Crystal, Symmetry, Method, Result
PtAu₂Br₆ (platinum gold bromide), P-31m, rev-vdW-DF2, calculated band gap E_g 0.00 eV
KLiHfTe₃ (potassium lithium hafnium telluride), Pnma, r2SCAN, volume 31.7 Å^3/atom
BaLa₂Sn₃O₁₀ (barium lanthanum tin oxide), P4/mmm, r2SCAN, electron band mass 0.30 mₑ
ThAu2Si2, I4/mmm, r²SCAN+rVV10, calculated band gap E_g 0.00 eV